First-principles data

compound; case; functional; remark; result
reaction SiH2I2* → SiHI2* + H* on Si-terminated IrSi(011) (axes b < a < c) precovered with 19.1 Ir per nm²; 1.57 nm² cell; RPBE//rev-vdW-DF2; "the saddle has no imaginary mode on a rigid slab; the surface itself rearranges; the clean surface's value is doubtful"; energy of the transition state less that on the clean surface, both relative to the gas -0.45 eV
α-In2Se3-type monolayer AlInTe3 (Te-Al-Te-In-Te, bottom to top); the polar form is the one with its fourfold metal below, in a form that is polar, but stacked as AbBaC, on the polar form's lattice; DFT (r2SCAN); not checked against measurements; energy relative to the polar form -1.68 meV per 5-atom cell